r2SCAN meta-GGA run on Mn₂Na₃P₃ in P2₁, No. 4 finished: net spin moment = 0.00 μB per atom
r2SCAN meta-GGA run on NSe₄SrV₃ in P2/m, No. 10 (remark: the magnetic order is undecided) finished: net spin moment = 0.22 μB per atom
r2SCAN meta-GGA run on ScNi4Si3 in P63/mmc finished: net spin moment = 0.00 μB per atom
r2SCAN+rVV10 run on F₂₇Ge₄NO₂Sc₄ in Pm, No. 6 finished: net spin moment = 0.00 μB per atom
r2SCAN meta-GGA run on HfMnO₃ in R3̄, No. 148 finished: net spin moment = 0.00 μB per atom
r2SCAN+rVV10 run on In2GaTe4Br in C2 finished: net spin moment = 0.00 μB per atom
r2SCAN meta-GGA run on GdO₄Zr in P1̄, No. 2 (remark: the magnetic order is undecided) finished: net spin moment = 0.00 μB per atom
r2SCAN meta-GGA run on AcNi2Ge in R-3m finished: net spin moment = 0.00 μB per atom
r2SCAN meta-GGA run on IO₉RuSr₃ in R3̄, No. 148 (remark: the magnetic order is undecided) finished: net spin moment = 0.00 μB per atom
r2SCAN+U run on CuO₆Sr₂Ta in I4/m, No. 87 finished: net spin moment = 0.00 μB per atom
r2SCAN+rVV10 run on MgRu₂Se₅ in P6₃/mmc, No. 194 finished: net spin moment = 0.00 μB per atom
r2SCAN+rVV10 run on Hg₂OS in P2, No. 3 finished: net spin moment = 0.00 μB per atom
r2SCAN+rVV10 run on La2Co2S5 in Pm finished: net spin moment = 0.00 μB per atom
r2SCAN meta-GGA run on Co₂CuInMnSi in R3m, No. 160 (remark: the magnetic order is undecided) finished: net spin moment = 0.00 μB per atom
r2SCAN meta-GGA run on Zn3Sc2N4 in P3m1 finished: net spin moment = 0.00 μB per atom
r2SCAN meta-GGA run on MgNb3O6 in P6322 finished: net spin moment = 0.00 μB per atom
r2SCAN meta-GGA run on CMn₃V in P4/mmm, No. 123 finished: net spin moment = 0.00 μB per atom
r2SCAN+rVV10 run on F₆OSiTi in P2₁, No. 4 finished: net spin moment = 0.00 μB per atom
r2SCAN meta-GGA run on Fe₁₃Mn₃ in Amm2, No. 38 finished: net spin moment = 2.29 μB per atom
r2SCAN meta-GGA run on Ni3Pd6Sb in C2/m (remark: the magnetic order is undecided) finished: net spin moment = 0.00 μB per atom
r2SCAN meta-GGA run on CuIn₃La₂ in P6/mmm, No. 191 finished: net spin moment = 0.00 μB per atom
r2SCAN meta-GGA run on Ga₂N₃Si in Pmn2₁, No. 31 finished: net spin moment = 0.00 μB per atom
r2SCAN meta-GGA run on WNF in P3 finished: net spin moment = 0.00 μB per atom
r2SCAN meta-GGA run on Co3In in P4/nmm (remark: the magnetic order is undecided) finished: net spin moment = 1.35 μB per atom